the gas-phase dissociative ionization e⁻ + WH6 → WH5 + H⁺ + 2 e⁻ / CCSD(T)//ωB97X-D3(BJ) (remark: not checked against measurements) / thermochemical onset at 0 K 16.36 eV